DFT results

hexagonal WMoCo<sub>6</sub> in P-6m2, uniaxial strain ε = -1% along [11-20]
functional: PBE
density of electronic states g(E) within roughly 0.2 eV on either side of the Fermi level: 0.722 states/eV per atom
spin polarisation of the electronic states near the Fermi level: -13.37 %
maximum atom-resolved spin moment: 0.386 Bohr magnetons
total energy per atom referenced to zero strain: 1.524 meV/atom
σ (uniaxial, tension positive): -3.982 GPa

Na2Mn3GaO8 in C2/c
functional: PBE+U
length of lattice vector a: 10.47 Å
cell length b: 6.249 Å
c lattice constant: 10.44 Å
∠(a, c) of the conventional cell: 108.7 degrees

orthorhombic IrAl<sub>3</sub> in Pmm2
functional: PET-OMAD-S (machine-learned potential)
shear modulus (VRH average): 58.44 GPa
VRH Young's modulus: 155.3 GPa
VRH Poisson's ratio: 0.329
longitudinal sound velocity v<sub>l</sub> (polycrystalline): 5.384 km/s
S-wave velocity of the polycrystalline material: 2.718 km/s
Debye temperature from elastic constants: 373.5 K

monoclinic Mn<sub>3</sub>NiSb<sub>3</sub>As<sub>5</sub> in Pm
functional: PET-OMat-S (machine-learned potential)
remark: not the ground state; without LO-TO splitting
ω<sub>max</sub>(Γ): 316 cm^-1